First-principles data

Calculations on solid Fe(C5H4I)(C5H5) (C5H4I has SMILES Ic1cc[cH-]c1) (molecular crystal, space group Pc, 4 formula units per primitive cell) with r²SCAN-D4//rev-vdW-DF2 (remark: the same calculation in rev-vdW-DF2 missed its lab check on differences between like compounds; melting and decomposition are ignored; this method overstates metal-organics' vapor pressures, on average over tenfold) yield a log10 of the vapor pressure in Pa (25 °C) of 1.8, a log10 of the vapor pressure in Pa (75 °C) of 3.7, a log10 of the vapor pressure in Pa (125 °C) of 5.2 and a sublimation temperature at a vapor pressure of 1 Torr of 305 K. Calculations on solid Sn(C7H5O2)2(Me)2 (C7H5O2 has SMILES O=c1cccccc1[O-]) (molecular crystal, space group P21/c, 4 formula units per primitive cell) with r²SCAN-D4//rev-vdW-DF2 (remark: the same calculation in rev-vdW-DF2 missed its lab check on differences between like compounds; melting and decomposition are ignored; this method overstates metal-organics' vapor pressures, on average over tenfold) yield a log10 of the vapor pressure in Pa (25 °C) of -4.5, a log10 of the vapor pressure in Pa (125 °C) of 1.0, a log10 of the vapor pressure in Pa (175 °C) of 2.9, a log10 of the vapor pressure in Pa (225 °C) of 4.3 and a sublimation temperature at a vapor pressure of 1 Torr of 426 K. Calculations on solid Al(C5H7O3)3 (C5H7O3 has SMILES COC(=O)C=C(C)[O-]) (molecular crystal, space group P-1, 2 formula units per primitive cell) with rev-vdW-DF2 (remark: this method missed its lab check on differences between like compounds; melting and decomposition are ignored; this method overstates metal-organics' vapor pressures, on average over tenfold; this functional's sublimation energies depend on the pseudopotentials) yield a log10 of the vapor pressure in Pa (25 °C) of -4.1, a log10 of the vapor pressure in Pa (75 °C) of -0.6, a log10 of the vapor pressure in Pa (125 °C) of 2.0 and a log10 of the vapor pressure in Pa (175 °C) of 4.0. With r²SCAN-D4//rev-vdW-DF2, we obtain for solid Cr(C11H10)(CO)3 (C11H10 has SMILES C1=CC2CC1c1ccccc12) (Pna2_1 molecular solid, Z = 4) (remark: the same calculation in rev-vdW-DF2 missed its lab check on differences between like compounds; melting and decomposition are ignored; this method overstates metal-organics' vapor pressures, on average over tenfold) a log10 of the vapor pressure in Pa (25 °C) of -2.1, a log10 of the vapor pressure in Pa (75 °C) of 0.5, a log10 of the vapor pressure in Pa (125 °C) of 2.5, a log10 of the vapor pressure in Pa (175 °C) of 4.0 and a sublimation temperature at a vapor pressure of 1 Torr of 388 K. With r²SCAN+rVV10//rev-vdW-DF2, we obtain for solid Sc(thd)3 (molecular crystal, sp. gr. C2/c, Z_prim = 4, one ordered configuration of the disordered crystal) (remark: the same calculation in rev-vdW-DF2 missed its lab check on differences between like compounds; melting and decomposition are ignored) a log10 of the vapor pressure in Pa (25 °C) of -7.4, a log10 of the vapor pressure in Pa (125 °C) of -0.4, a log10 of the vapor pressure in Pa (175 °C) of 1.9, a log10 of the vapor pressure in Pa (225 °C) of 3.7 and a sublimation temperature at a vapor pressure of 1 Torr of 454 K. With r²SCAN+rVV10//rev-vdW-DF2, we obtain for solid Ga2(C3H7S)6 (C3H7S has SMILES CC(C)[S-]) (hypothetical molecular crystal, packing as in the Al analogue, space group P-1, 1 formula unit per primitive cell, disorder removed by choosing one ordered arrangement) (remark: the same calculation in rev-vdW-DF2 missed its lab check on differences between like compounds; melting and decomposition are ignored) a log10 of the vapor pressure in Pa (25 °C) of -6.6, a log10 of the vapor pressure in Pa (125 °C) of -0.2, a log10 of the vapor pressure in Pa (175 °C) of 1.9, a log10 of the vapor pressure in Pa (225 °C) of 3.6 and a sublimation temperature at a vapor pressure of 1 Torr of 454 K. With rev-vdW-DF2, we obtain for CdBr2 in the solid state (layered structure, space group R-3m, 1 formula unit per primitive cell) (remark: this method missed its lab check on differences between like compounds; melting and decomposition are ignored; the volume may be wrong, to judge by measurements; this functional's sublimation energies depend on the pseudopotentials) a log10 of the vapor pressure in Pa (25 °C) of -12.4, a log10 of the vapor pressure in Pa (350 °C) of 1.1, a log10 of the vapor pressure in Pa (400 °C) of 2.0, a log10 of the vapor pressure in Pa (450 °C) of 2.8 and a sublimation temperature at a vapor pressure of 1 Torr of 681 K. Calculations on solid In2(C4H11OSi)2(CH2SiMe3)4 (C4H11OSi has SMILES C[Si](C)(C)C[O-], CH2SiMe3 has SMILES C[Si](C)(C)[CH2-]) (hypothetical molecular crystal built by substitution into the Ga analogue's structure, P-1, 2 f.u. per primitive cell) with rev-vdW-DF2 (remark: this method missed its lab check on differences between like compounds; melting and decomposition are ignored; this method overstates metal-organics' vapor pressures, on average over tenfold; a very soft mode may overstate the entropy and pressure; this functional's sublimation energies depend on the pseudopotentials) yield a log10 of the vapor pressure in Pa (25 °C) of -8.1, a log10 of the vapor pressure in Pa (125 °C) of -0.7, a log10 of the vapor pressure in Pa (175 °C) of 1.7, a log10 of the vapor pressure in Pa (225 °C) of 3.6 and a sublimation temperature at a vapor pressure of 1 Torr of 459 K. With PBE0-D4//rev-vdW-DF2, we obtain for solid Cr(C6H5Cl)(CO)3 (C6H5Cl has SMILES Clc1ccccc1) (molecular solid, space group P212121, 4 formula units in the primitive cell) (remark: the same calculation in rev-vdW-DF2 missed its lab check on differences between like compounds; melting and decomposition are ignored; this method overstates metal-organics' vapor pressures, on average over tenfold) a log10 of the vapor pressure in Pa (25 °C) of -1.0, a log10 of the vapor pressure in Pa (50 °C) of 0.3, a log10 of the vapor pressure in Pa (100 °C) of 2.4, a log10 of the vapor pressure in Pa (150 °C) of 4.0 and a sublimation temperature at a vapor pressure of 1 Torr of 366 K. With r²SCAN-D4//rev-vdW-DF2, we obtain for solid Dy(C5H5)2Cl (chain structure, space group P212121, 4 formula units per primitive cell) (remark: the same calculation in rev-vdW-DF2 missed its lab check on differences between like compounds; melting and decomposition are ignored; this method overstates metal-organics' vapor pressures, on average over tenfold; a very soft mode may overstate the entropy and pressure) a log10 of the vapor pressure in Pa (25 °C) of -4.5, a log10 of the vapor pressure in Pa (175 °C) of 2.9, a log10 of the vapor pressure in Pa (225 °C) of 4.3, a log10 of the vapor pressure in Pa (275 °C) of 5.5 and a sublimation temperature at a vapor pressure of 1 Torr of 426 K. With r²SCAN-D4//rev-vdW-DF2, we obtain for Mn(C9H9S)(CO)3 in the solid state (molecular crystal, space group P21/m, Z = 2 in the primitive cell) (remark: the same calculation in rev-vdW-DF2 missed its lab check on differences between like compounds; melting and decomposition are ignored; this method overstates metal-organics' vapor pressures, on average over tenfold) a log10 of the vapor pressure in Pa (25 °C) of -0.5, a log10 of the vapor pressure in Pa (50 °C) of 0.8, a log10 of the vapor pressure in Pa (100 °C) of 3.0, a log10 of the vapor pressure in Pa (150 °C) of 4.6 and a sublimation temperature at a vapor pressure of 1 Torr of 352 K. Calculations on solid Cu(C5H2F7N2)2 (C5H2F7N2 has SMILES N=C(C(F)=C([NH-])C(F)(F)F)C(F)(F)F) (molecular crystal, space group P21/c, 4 formula units per primitive cell) with r²SCAN-D4//rev-vdW-DF2 (remark: the same calculation in rev-vdW-DF2 missed its lab check on differences between like compounds; melting and decomposition are ignored; this method overstates metal-organics' vapor pressures, on average over tenfold) yield a log10 of the vapor pressure in Pa (25 °C) of -3.3, a log10 of the vapor pressure in Pa (50 °C) of -1.7, a log10 of the vapor pressure in Pa (100 °C) of 0.8, a log10 of the vapor pressure in Pa (150 °C) of 2.7 and a sublimation temperature at a vapor pressure of 1 Torr of 406 K. Calculations on solid Mn(C3HF4)(CO)5 (C3HF4 has SMILES FC(F)=[C-]C(F)F) (molecular crystal, space group P21/c, Z = 4 in the primitive cell) with r²SCAN+rVV10//rev-vdW-DF2 (remark: the same calculation in rev-vdW-DF2 missed its lab check on differences between like compounds; melting and decomposition are ignored) yield a log10 of the vapor pressure in Pa (-50 °C) of -4.6, a log10 of the vapor pressure in Pa (0 °C) of -0.6, a log10 of the vapor pressure in Pa (25 °C) of 0.9, a log10 of the vapor pressure in Pa (50 °C) of 2.2 and a sublimation temperature at a vapor pressure of 1 Torr of 321 K. With r²SCAN-D4//rev-vdW-DF2, we obtain for solid Na(C10H20O5)(hfac) (C10H20O5 has SMILES C1COCCOCCOCCOCCO1) (molecular crystal, space group P-1, 2 formula units per primitive cell, an ordered model of a disordered crystal) (remark: the same calculation in rev-vdW-DF2 missed its lab check on differences between like compounds; melting and decomposition are ignored; this method overstates metal-organics' vapor pressures, on average over tenfold) a log10 of the vapor pressure in Pa (25 °C) of -4.5, a log10 of the vapor pressure in Pa (125 °C) of 1.4, a log10 of the vapor pressure in Pa (175 °C) of 3.3, a log10 of the vapor pressure in Pa (225 °C) of 4.9 and a sublimation temperature at a vapor pressure of 1 Torr of 416 K. With r²SCAN-D4//rev-vdW-DF2, we obtain for solid Ag(C10H10F7O2)(PEt3) (C10H10F7O2 has SMILES CC(C)(C)C(=O)C=C([O-])C(F)(F)C(F)(F)C(F)(F)F) (molecular crystal, space group Pbcn, 8 formula units per primitive cell) (remark: the same calculation in rev-vdW-DF2 missed its lab check on differences between like compounds; melting and decomposition are ignored; this method overstates metal-organics' vapor pressures, on average over tenfold; a very soft mode may overstate the entropy and pressure) a log10 of the vapor pressure in Pa (100 °C) of 0.7. With r²SCAN-D4//rev-vdW-DF2, we obtain for solid Mn(C7H11)(CO)3 (C7H11 has SMILES C=C(C)[CH-]C(=C)C) (molecular crystal, space group P21/m, Z = 2 in the primitive cell) (remark: the same calculation in rev-vdW-DF2 missed its lab check on differences between like compounds; melting and decomposition are ignored; this method overstates metal-organics' vapor pressures, on average over tenfold) a log10 of the vapor pressure in Pa (0 °C) of 0.6, a log10 of the vapor pressure in Pa (25 °C) of 1.9, a log10 of the vapor pressure in Pa (50 °C) of 2.9, a log10 of the vapor pressure in Pa (100 °C) of 4.6 and a sublimation temperature at a vapor pressure of 1 Torr of 304 K.